| Formula | Space group | Case | Method | Remark | Highest phonon wavenumber at q = 0 (without LO–TO splitting) [1/cm] |
|---|---|---|---|---|---|
| SrPbSeO6 | P312 | - | DFT-PBEsol | without LO-TO splitting | 649 |
| Mg2Ga2S5 | P-3m1 | - | PET-OMAD-S+D3(BJ) (machine-learned potential) | without LO-TO splitting | 462 |
| LaCuTe | P-6m2 | - | PET-OMat-S (machine-learned potential) | without LO-TO splitting | 182 |
| NbRh3 | Pm-3m | -3% biaxial strain parallel to (111), zero out-of-plane strain | PET-OMat-S (machine-learned potential) | without LO-TO splitting | 261 |
| HgPbS2 | P-4m2 | - | rVV10 | without LO-TO splitting | 239 |
| Zr2InN | P63/mmc | [0001] axis strained by +1.5%, remaining dimensions unchanged | DFT-HSE06 | without LO-TO splitting | 521 |
| In6AlAs7 | I-4m2 | - | DFT-PBEsol | without LO-TO splitting | 336 |
| AgTeO3 | P21/m | - | DFT-HSE06 | without LO-TO splitting | 795 |